DFT results

According to hybrid DFT (HSE06), the complex formed by interstitial F and a Nb substitutional on Hf (F<sub>i</sub>–Nb<sub>Hf</sub>) in monoclinic HfO<sub>2</sub> (charge -2, spin 1, about C1 symmetry, nucleus: Nb with 7 O at 2.07 to 2.33 Å, part of the defect and with the most spin) (remark: transition-metal guests' couplings missed their lab check; much of the isotropic part may be the PAW potential's error; the PAW potential put a test molecule's isotropic part far off; the orbital term is left out, and may be large) has an isotropic ⁹³Nb hyperfine coupling a of -236 MHz.